ωB97X-D3(BJ) gives the transition state of the gas-phase protolysis Co(Me-amd)2 + N2H4 → Co(Me-amd)(NH2NH) + HMe-amd (quartet path; HMe-amd: N,N'-dimethylacetamidine, Me-amd: N,N'-dimethylacetamidinate) a r(Co–N) for the bond being broken of 2.00 Å, a bond order (Mayer) of the Co–N bond undergoing cleavage of 0.57, a r(H–N) for the bond being broken of 1.34 Å, a bond order (Mayer) of the H–N bond undergoing cleavage of 0.55, a distance between the Co and N atoms of the bond being made of 1.99 Å and a Mayer bond index for the forming Co-N bond of 0.66.